compound	space group	method	median optical transition energy [eV]
K2RbAsF6	Fm-3m	r²SCAN	10.57